Calculated properties

Within PET-MAD-S 1.6 (machine-learned potential), trigonal Al2Sn (#164) is found to have a volume per atom of 19.9 A^3/atom.

tetragonal C5Ta3W2 (#139) (at 6 GPa) was studied in r2SCAN, where its electronic DOS in a window of about ±0.2 eV centered on the Fermi energy equals 0.314 states/eV per atom.